First-principles data

With r²SCAN, we obtain for lanthanum at the molybdenum position in MoP (molybdenum phosphide) (space group P-6m2, #187) a Bader charge on La of 1.28 e, a local magnetic moment on La of 0 Bohr magnetons, a trace of the relaxation volume tensor of 20.2 Å^3, a nearest La–P separation of 2.66 Å and a nearest La–Mo separation of 3.23 Å. Calculations on the hydrogen–germanium complex (H_i–Ge_La) in hexagonal lanthanum oxide (charge state +2) with r²SCAN yield a QTAIM charge of a single La atom 3.3 Å away from the defect centre of 2.12 e, a QTAIM charge of a single O atom 3.5 Å away from the defect centre of -1.40 e, a QTAIM charge of a single La atom 3.5 Å away from the defect centre of 2.11 e, a QTAIM charge of a single La atom 3.6 Å away from the defect centre of 2.12 e, a QTAIM charge of a single O atom 3.6 Å away from the defect centre of -1.36 e and a QTAIM charge of a single O atom 3.7 Å away from the defect centre of -1.36 e.